Task: estimate the DFT (PBE) result for the (11-20) surface of MoP (P-6m2) (8.1 Å film).
Answer: vacuum work function 4.54 eV

Task: estimate the WC result for NaFeO₂ (112̄0) (R3̄m) (7.1 Å film).
Answer: vacuum work function 2.99 eV